DFT results

With rev-vdW-DF2, we obtain for BiPd6Pb (P4/mmm, no. 123) a calculated band gap of 0.00 eV.
Calculations on ZnMg4SeTe4 (R3m, no. 160) with DFT-HSE06 yield a calculated band gap of 2.45 eV.
Calculations on PbSn3Au2Sr3 (P1, no. 1) (ordered, space group P1, 50% unlike pairs) with DFT-HSE06 yield a calculated band gap of 0.00 eV.
With DFT-HSE06, we obtain for GeSe3 (P2_1/m, no. 11) (+1.6% isotropic strain within the (001) plane) a calculated band gap of 0.30 eV. When GeSe3 (amorphous) is measured, the optical gap is 2.12 eV (film, evaporated, annealed at 250 C, Tauc plot).
With GW (G₀W₀@r2SCAN), we obtain for Zn3S2Se (P6_3mc, no. 186) (under an applied pressure of 2 GPa) a calculated band gap of 3.12 eV.
With HSE06+D3(BJ), we obtain for MgGe2ZnO4 (Pmm2) a calculated band gap of 0.92 eV.
Calculations on ZrTl2Ga (I4/mmm) with DFT-HSE06 yield a calculated band gap of 0.00 eV.
With GW (G₀W₀@HSE06), we obtain for BaSrTi2Sn4O12 (I4mm) (+2% biaxial strain in the (001) plane) a calculated band gap of 3.24 eV.
With DFT-HSE06, we obtain for Mg2Ge5ZnO8 (P4mm, no. 99) (under an applied pressure of 0.5 GPa) a calculated band gap of 1.29 eV.
Calculations on Zn2Cd3MgSe6 (Cm, no. 8) with DFT-r2SCAN yield a calculated band gap of 1.47 eV.
Calculations on RhBaSO6 (P312, no. 149) with HSEsol (remark: doubtful: the cells may differ in a second way, such as a distortion that only some of them made, so their differences needn't come from the stated change) yield a calculated band gap of 0.00 eV.
With revPBE0, we obtain for C7H10O5 (P1, no. 1) (under an applied pressure of 3 GPa) a calculated band gap of 7.25 eV.
With DFT-PBEsol, we obtain for BiAg5O5 (C2/m, no. 12) (+1.6% biaxial strain in (001), no Poisson relaxation) a calculated band gap of 0.00 eV.
Calculations on Sn2S3Se (Cm) with rev-vdW-DF2 (remark: doubtful: it relaxed to a cell whose proportions differ from the given one's by over 8%) yield a calculated band gap of 0.90 eV.
With PBEsol+D3(BJ), we obtain for SbGaS2Se (Cmc2_1, no. 36) a calculated band gap of 1.10 eV.
With B3LYP, we obtain for Cd4Hg2S3Se3 (P3m1, no. 156) (+0.8% isotropic strain within the (0001) plane) a calculated band gap of 1.23 eV.
With rSCAN, we obtain for In2CdO4 (P-42m, no. 111) a calculated band gap of 1.13 eV.
Calculations on C4H7BrClNS2 (Cc, no. 9) with DFT (LDA) yield a calculated band gap of 2.24 eV.
With PBEsol+DMFT, we obtain for Co10CuNi (Cm) a calculated band gap of 0.00 eV.
With DFT-PBEsol, we obtain for Hg2PbSe2Te (P3m1, no. 156) a calculated band gap of 0.00 eV.
Calculations on Ti4Sn3SrO12 (Amm2, no. 38) (under an applied pressure of 4 GPa) with DFT-r2SCAN yield a calculated band gap of 1.27 eV.
Calculations on Pt (Im-3m, no. 229) with HSE03 yield a calculated band gap of 0.00 eV. Measurements on Pt (Fm-3m) find a band gap of 0 eV (a metal, no gap).
With DD-RSH-CAM, we obtain for Cs2K2HgSb2 (R-3m) a calculated band gap of 1.77 eV.
With DFT-r2SCAN, we obtain for NaBa2Sr2B3N6 (Fmmm) a calculated band gap of 2.61 eV.
Calculations on C7H4Cl2O (P21) (at 2 GPa) with rVV10 yield a calculated band gap of 2.22 eV.
Calculations on P2TeSeS (C2/m, no. 12) with HSE06+D3(BJ) yield a calculated band gap of 1.00 eV.
Calculations on AgLaSbF (P4/nmm, no. 129) ([001] axis strained by -3%, remaining dimensions unchanged) with DFT-HSE06 (remark: doubtful: the gap is so narrow that the bands may be crossed or inverted) yield a calculated band gap of 0.12 eV.
With PBEsol+D3(BJ), we obtain for In6BSb7 (R3) a calculated band gap of 0.00 eV.
Calculations on AlSnGaNi2 (Cm, no. 8) with DFT-PBEsol yield a calculated band gap of 0.00 eV.
With B3LYP, we obtain for MgLi2SiS4 (I-42m) a calculated band gap of 4.85 eV.
Calculations on HgTi2Br4 (C2/m, no. 12) with HSE12s yield a calculated band gap of 0.54 eV.
Calculations on Hg2Zn6S6TeSe (Imm2, no. 44) (+1.6% biaxial strain in (001), no Poisson relaxation) with DFT-HSE06 yield a calculated band gap of 1.55 eV.